Pd migration by the vacancy mechanism in Ta2C [P-3m1] (on Ta's site, paired with a vacancy of Ta) was studied in optB86b-vdW on r2SCAN geometries (remark: the same calculation in r2SCAN missed its lab check), where its diffusion activation energy at constant vacancy concentration equals 2.22 eV.

Within RPBE//rev-vdW-DF2, the reaction CH2CCHC(CH2)O* → CH2C(O)CHCCH* + H* on Al/Ru-terminated RuAl(110) (remark: not checked against measurements) is found to have a reaction energy with each species adsorbed separately of -0.30 eV.

The reaction Sc* + 3 F* + 2 N2H4(g) → Sc vacancy + ScF3(N2H4)2(g) at a top Sc atom (originally bonded to 5 F) on ScF<sub>3</sub>(100) at its fivefold site (1.62 nm² cell) was studied in ωB97M-V//r2SCAN+rVV10 (remark: not checked against measurements; includes a rearrangement of the surface; the vacancy's form may be peculiar to r2SCAN+rVV10), where its overall energy of reaction per atom etched equals 2.78 eV.

A pair of substitutional copper (replacing molybdenum) and interstitial carbon atoms in Mo [No. 229] (108-site supercell, 3.52 Å apart, sharing 2 host neighbours, C beside 6 Mo) was studied in RPBE on rescaled r2SCAN geometries (remark: not checked against measurements; the interaction reaches far, so further shells and periodic images may matter), where its E<sub>bind</sub> (> 0 attractive, < 0 repulsive) equals 0.176 eV.

The point defect Hf<sub>In</sub> in cubic InP [No. 216] (in its lowest form at each charge) was studied in DFT-HSE06, where its relaxation volume in charge state +1 with the Fermi level at the valence band maximum equals 2.4 Å³, its relaxation volume at charge +1, Fermi level at the bottom of the conduction band equals 16.6 Å³, its dE_f/dε_∥ ((001) biaxial strain, tension positive, charge state +1, E<sub>F</sub> = E<sub>VBM</sub>) equals -10 meV/% and its first derivative of the defect formation energy with respect to tensile strain, [110] uniaxial stress, q = +1, Fermi level pinned at the top of the valence band equals -5 meV/%.

The V<sub>Ge</sub>-Bi<sub>Ge</sub> complex in diamond-cubic Ge [No. 227] (at the measured lattice, charge 0, spin 1/2, about Cs symmetry, nucleus: Bi with 3 Ge at 2.76 to 2.77 Å, part of the defect, 3.28 Å from the atom with the most spin) was studied in DFT-HSE06 (remark: probably depends on the cell's size; sensitive to the k-mesh; rough, as it's sensitive to the k-mesh; the isotropic part lacks core polarization), where its ²⁰⁹Bi isotropic hyperfine coupling constant A<sub>iso</sub> equals 67.5 MHz and its b for ²⁰⁹Bi (A∥ = a + 2b) equals 16.0 MHz.

The V<sub>O</sub>-Ga<sub>Ge</sub> complex in rutile GeO<sub>2</sub> (charge 0, spin 1/2, about Cs symmetry, nucleus: Ge with 6 O at 1.88 to 1.90 Å, 3.41 Å from the atom with the most spin) was studied in DFT-HSE06 (remark: this charge is never the stable one), where its ⁷³Ge quadrupolar coupling constant equals 13.2 MHz, its η<sub>Q</sub> equals 0.10, its Voronoi atomic spin population ρ equals 0.017 electrons, its site-projected net spin of s character (PAW sphere) equals 0.011 electrons, its site-projected net spin of p character (PAW sphere) equals 0.009 electrons and its d-projected spin magnetization within the atom's PAW sphere equals 0.003 electrons.

Within DFT-r2SCAN, an O atom (bonded to 3 Ga; 2.78 Å from the defect) at an O vacancy holding one H (charge -1; as H on metal; the missing O was bonded to 3 Ga; nearest metals Ga at 1.8 Å, Ga at 1.8 Å, Ga at 2.0 Å, Ga at 3.3 Å and Ga at 3.6 Å) in amorphous ternary oxide containing indium and gallium in a mole ratio of 1 to 5 (remark: such values missed their lab check; a learned potential made the glass; metals trap two of the electrons, and in HSE06 such forms are almost never as stable as charge +1) is found to have a ¹⁷O quadrupolar coupling constant C_Q of 4.65 MHz and an asymmetry parameter η of the electric field gradient tensor of 0.27.

Within LAK ΔSCF on r2SCAN geometries, an O atom (of a hydroxyl; neighbours Ga at 1.87 Å (which has 4 O), In at 2.17 Å (5 O); H at 0.996 Å; 1.0 Å from the defect) at an O vacancy holding two H (charge +2; as one H on metal and a hydroxyl; the missing O was bonded to 1 Ga and 3 Zn; nearest metals Zn at 1.9 Å, Zn at 2.0 Å, Zn at 2.3 Å, Ga at 3.1 Å and Zn at 3.4 Å) in amorphous In-Ga-Zn oxide (In:Ga:Zn = 2:1:3) (remark: a learned potential made the glass; without the cell's charged background, about 0.2 eV higher per unit of positive charge) is found to have a XPS chemical shift ΔE<sub>b</sub> of the O 1s level relative to its mean in the defect-free film of 1.90 eV.

Within r2SCAN+rVV10, the etch step (*Ge)2(*GeH)Si(OH) + HF(g) + HF(g) → (*Ge)(*GeH)SiF(OH) + *GeH + HF(g) (HF breaking the Si-Ge back bond, with a second HF as the proton's relay) on Si0.5Ge0.5(100), with OH on each dimer's Si and H on its Ge, on alternate sides of the row (at the Si that starts bonded to O at 1.66, Ge at 2.39, Ge at 2.39 and Ge at 2.46 Å, whose 2.39 Å bond breaks, 1.22 nm² cell) (remark: one random arrangement of the alloy) is found to have a ΔE<sub>ZPE</sub>, adsorbed reactant to TS of -0.18 eV, a zero-point correction to the barrier measured from the separated reactants of 0.00 eV, a vibrational zero-point term in the energy of co-adsorption of both unreacted molecules of 0.17 eV and a ZPVE term in ΔE<sub>r</sub> (sep. reactants → sep. products) of 0.03 eV.

Within DFT-r2SCAN, Si-site Se impurity at the 90-degree Shockley partial dislocation in Si [No. 227] (Burgers vector 1/6⟨112⟩, line along ⟨110⟩, glide plane (111), core structure: glide set, with the double-period reconstruction, one defect per 15.4 Å of line) (remark: this method missed its lab check) is found to have a binding energy to the dislocation (positive = attractive) for a mid-gap Fermi level, charge state 0 at the core and +1 in the bulk of 0.85 eV, a defect–dislocation interaction energy at defect charge q = +2, with attraction counted as positive of 0.41 eV, a defect–dislocation interaction energy at defect charge q = +1, with attraction counted as positive of 0.67 eV and a defect–dislocation interaction energy at defect charge q = 0, with attraction counted as positive of 1.04 eV.

A Cl atom (in ClTi; bonded to Ti) of the adsorbed product of the step O-H* + (O)2TiCl2* → (O)3TiCl* + HCl (earlier: TiCl4 binds at O-H and loses Cl as HCl, then the grafted group loses Cl as HCl to another O-H) on hydroxylated α-Al2O3(0001), with 15.3 bridging OH per nm² (coverage 0.73 per nm²) was studied in HSE06 ΔSCF on r2SCAN+rVV10 geometries (remark: not checked against measurements; the product may have lower forms), where its Cl 2p3/2 core-electron binding energy shift (ΔCEBE) relative to Cl bound to Ti in an isolated TiCl<sub>4</sub> molecule equals -3.07 eV.

Within DD-PBE0 on HSE06 geometries, C on N's site next to Ti on Al's site in wurtzite AlN [P63mc] (charge -1, spin 1/2, about Cs symmetry, nucleus: Al with 4 N at 1.85 to 1.90 Å, 3.14 Å from the atom with the most spin, mean of 2 alike) (remark: the sign means little, as η is near 1) is found to have a ²⁷Al quadrupolar coupling constant of 2.84 MHz.

Within harmonic transition-state theory on RPBE//rev-vdW-DF2, the reaction Ru(EtCp)(dmpd)* → Ru(dmpd)* + (EtCp)* on Ru(10-15) precovered with 5.9 NH per nm² (1.69 nm² cell, dmpd: 2,4-dimethylpentadienyl) (remark: the layer rearranges into a higher form than its reference, and a lower one may exist; the barrier may be far too high, as the path may not begin at the reactant's lowest pose; the saddle has no imaginary mode on a rigid slab; the search may have missed a lower arrangement of the layer; may be too fast, as any rise to the separated fragments isn't counted; the reactant is unbound in this method, so this means little) is found to have a log10(k<sub>f</sub>/s⁻¹) at 200 °C of 1.2, a log10(k<sub>f</sub>/s⁻¹) at 300 °C of 3.3 and a log10(k<sub>f</sub>/s⁻¹) at 400 °C of 4.7.

A free-standing (0001) slab, 3.01 nm thick, of Ti [No. 194] (13 atomic layers) was studied in RPBE on rescaled r2SCAN geometries (remark: functionals differ widely on its moments), where its N(E<sub>F</sub>) equals 1.03 states/(eV atom).

Within DFT-HSE06, the point defect Pd<sub>Ga</sub> in α-GaN (charge +1, spin 1, about C3v symmetry, nucleus: Ga with 4 N at 1.94 to 1.99 Å, 5.14 Å from the atom with the most spin) is found to have an e²qQ/h for ⁶⁹Ga of 10.2 MHz, a η<sub>Q</sub> of 0.00 and a Voronoi atomic spin population ρ of 0.000 electrons.